crystal & case & theory & remark & binding energy (positive if bound) relative to interstitial H 7.9 Å into the Si (Fermi level at mid-gap of Si) [eV] \\
\hline
V_Si–H complex near the interface of HfO$_2$ on Si(001) & 3.1 Å below the upper HfO$_2$/Si(001) interface (interface 1), in the Si & r2SCAN meta-GGA & one site in one model; includes a wider rearrangement of the stack; its rebonding leaves an atom further out short of a bond; the passivant doesn't stay bonded at the defect; the defect moves or rebonds away from this site; its depth differs with its charge; not checked against measurements & 1.85 \\